Simulation summary

Q: What does r2SCAN give for tetragonal Sc5AgAu4 (#123)?
A: The calculated VBM–CBM gap is 0.0 eV.

Q: What does HSE06 give for C12H9BrN4O (P-1)?
A: The calculated VBM–CBM gap is 3.1 eV.

Task: estimate the HSE06 result for Ca2HfZrP4 (P2/m).
Answer: calculated VBM–CBM gap 0.0 eV

Q: What does HSE06 give for NH4VO2(HPO4) (Pca21)?
A: The calculated VBM–CBM gap is 4.0 eV.

Task: estimate the HSE06 result for tetragonal CaZnSbF (#129).
Answer: calculated VBM–CBM gap 0.9 eV

Q: What does HSE06 give for Ca2PbVCl8 (P2/m)?
A: The calculated VBM–CBM gap is 3.7 eV.

Task: estimate the HSE06 result for monoclinic VSeCl (#12).
Answer: calculated VBM–CBM gap 1.6 eV

Task: estimate the r2SCAN result for NiMn2Te4 (Fd-3m).
Answer: calculated VBM–CBM gap 0.0 eV

Q: What does r2SCAN give for monoclinic Hf4Co2Ga5 (#10)?
A: The calculated VBM–CBM gap is 0.0 eV.

Task: estimate the HSE06 result for C20H30F6FeP (C2/m).
Answer: calculated VBM–CBM gap 3.3 eV

Q: What does HSE06 give for tetragonal Sr2FeHfO6 (#123)?
A: The calculated VBM–CBM gap is 0.0 eV.

Task: estimate the HSE06 result for cubic RhPdCuSn (#216).
Answer: calculated VBM–CBM gap 0.0 eV

Q: What does HSE06 give for Na6HgF8 (Fm-3m)?
A: The calculated VBM–CBM gap is 5.0 eV.

Task: estimate the HSE06 result for trigonal NaTlNiF6 (#163).
Answer: calculated VBM–CBM gap 3.8 eV

Q: What does r2SCAN give for monoclinic Ba2TeO5 (#5)?
A: The calculated VBM–CBM gap is 3.0 eV.

Task: estimate the r2SCAN+rVV10 result for monoclinic Ba6TlSb2I3 (#12).
Answer: calculated VBM–CBM gap 0.2 eV